triclinic C₂H₈ClNOGe in P1̄, in the unit cell of C₂H₈ClNOSi; B3PW91; calculated VBM–CBM gap 5.9 eV
hexagonal Cu₅Lu in P6/mmm, in the unit cell of LuNi₅; WC; calculated VBM–CBM gap 0.0 eV